First-principles data

| crystal | symmetry | case | theory | remark | result |
|---|---|---|---|---|---|
| rutile titanium(IV) oxide | P42/mnm | H_i | DD-RSH-CAM | a further charge may be stable; not checked against measurements | most positive thermodynamically stable charge state 1 e; minimum stable charge state 0.00 e |
| 3C-carborundum | - | Cu_C | DD-RSH-CAM | a further charge may be stable; this method missed its lab check | most positive thermodynamically stable charge state 3 e |
| wurtzite AlN | P63mc | Mo on Al's site | r2SCAN with HSE06 band edges | - | most positive thermodynamically stable charge state 3 e; minimum stable charge state -2 e |
| diamond cubic elemental silicon | Fd-3m | Er_Si | HSE06 | not checked against measurements | most positive thermodynamically stable charge state 1 e; minimum stable charge state -1 e |
| rhombohedral lead zirconate titanate 50/50 | R3m | P_i | r2SCAN with HSE06 band edges | a lower state may be missing | most positive thermodynamically stable charge state 5 e |
| cubic aluminum monophosphide | - | Si_Al | HSE06 | a further charge may be stable; this method missed its lab check | most positive thermodynamically stable charge state 1 e; minimum stable charge state 0.00 e |
| tetragonal GeSi3 | P-4m2 | Cd_Ge, alloy with an ordered atomic arrangement | HSE06 | a further charge may be stable; this method missed its lab check | most positive thermodynamically stable charge state 0.00 e |
| α-tin(II) oxide | - | Ti_Sn | DD-RSH-CAM | a further charge may be stable; this method missed its lab check | most positive thermodynamically stable charge state 1 e; minimum stable charge state 0.00 e |
| rutile germanium(IV) oxide | P42/mnm | Mo_Ge | HSE06 | - | most positive thermodynamically stable charge state 2 e |
| 2H-moly disulfide | - | F_i | r2SCAN+rVV10 with HSE06 band edges | a lower state may be missing; a further charge may be stable | most positive thermodynamically stable charge state 1 e; minimum stable charge state -1 e |
| zircon-type hafnium(IV) silicate | - | Al_Hf | HSE06 | not checked against measurements | most positive thermodynamically stable charge state 1 e; minimum stable charge state -1 e |
| ceria (ceric oxide) | - | Cu_i | HSE06 | a lower state may be missing; a further charge may be stable; this method missed its lab check | most positive thermodynamically stable charge state 3 e; minimum stable charge state 0.00 e |
| α-Ga2O3 | R-3c | interstitial Mo | r2SCAN with HSE06 band edges | a lower state may be missing; the guest may have taken a host atom's site; a further charge may be stable | most positive thermodynamically stable charge state 6 e |
| tungstenite (tungsten(IV) sulfide) | P63/mmc | Be_W | HSE06 | - | most positive thermodynamically stable charge state 0.00 e |
| sphalerite zinc monoselenide | - | Fe_i | r2SCAN with HSE06 band edges | a lower state may be missing; a further charge may be stable | most positive thermodynamically stable charge state 2 e; minimum stable charge state 0.00 e |
| monoclinic hafnium zirconate | P21 | B_Hf, alloy with an ordered atomic arrangement | DD-RSH-CAM | the carriers may be the host's own; a charge may not be stable; this method missed its lab check | most positive thermodynamically stable charge state 3 e |
| sinoite (disilicon dinitride oxide) | - | Mo_i | r2SCAN with HSE06 band edges | a lower state may be missing | most positive thermodynamically stable charge state 3 e; minimum stable charge state -3 e |
| 2H-tungsten(IV) selenide | P63/mmc | B_W | HSE06 | not checked against measurements | most positive thermodynamically stable charge state 0.00 e; minimum stable charge state -2 e |
| ZnInGaO4 | R3m | Rh on Zn's site | r2SCAN with HSE06 band edges | a further charge may be stable | most positive thermodynamically stable charge state 3 e; minimum stable charge state 0.00 e |
| MgO | Fm-3m | Fe on Mg's site | DD-RSH-CAM | this method missed its lab check | most positive thermodynamically stable charge state 2 e; minimum stable charge state -1 e |
| alpha-beryllium monoxide | - | P_Be | r2SCAN with HSE06 band edges | - | most positive thermodynamically stable charge state 3 e; minimum stable charge state -3 e |
| polar orthorhombic zirconium(IV) oxide | - | Cl_i | r2SCAN with HSE06 band edges | a lower state may be missing; the guest may have taken a host atom's site; a further charge may be stable | most positive thermodynamically stable charge state 1 e; minimum stable charge state -2 e |
| cuprite (red copper oxide) | - | Ru_Cu | r2SCAN with HSE06 band edges | - | most positive thermodynamically stable charge state 1 e; minimum stable charge state -1 e |
| zinc-blende indium monophosphide | - | Ca_In | DD-RSH-CAM | this method missed its lab check | most positive thermodynamically stable charge state 0.00 e; minimum stable charge state -1 e |
| bixbyite diindium trioxide | Ia-3 | Pd_In, substitutional site 8a, coordination number 6 with O ligands, mean bond length at the site 2.18 Å | DD-RSH-CAM | a further charge may be stable | most positive thermodynamically stable charge state 1 e; minimum stable charge state 0.00 e |
| ZB indium monoarsenide | - | Sn_In | r2SCAN+rVV10 with HSE06 band edges | this method missed its lab check | most positive thermodynamically stable charge state 1 e; minimum stable charge state 0.00 e |
| wurtzite zinc monoxide | - | K incorporated on the Zn sublattice | HSE06 | a further charge may be stable; not checked against measurements | most positive thermodynamically stable charge state 0.00 e; minimum stable charge state -1 e |
| BN | F-43m | interstitial Zn | r2SCAN with HSE06 band edges | a lower state may be missing; a further charge may be stable | most positive thermodynamically stable charge state 2 e |
| ζ-diniobium pentoxide | - | Ti_Nb | DD-RSH-CAM | this method missed its lab check | most positive thermodynamically stable charge state 3 e; minimum stable charge state -1 e |
| tetragonal rutile tin(IV) oxide | - | B_i | r2SCAN with HSE06 band edges | a lower state may be missing | most positive thermodynamically stable charge state 3 e; minimum stable charge state 0.00 e |
| hexagonal indium mononitride | - | Zn_i | DD-RSH-CAM | a further charge may be stable; a lower state may be missing; this method missed its lab check | most positive thermodynamically stable charge state 2 e; minimum stable charge state 0.00 e |
| antiferroelectric lead(II) zirconate | - | Au_Zr | HSE06 | - | most positive thermodynamically stable charge state 1 e; minimum stable charge state -3 e |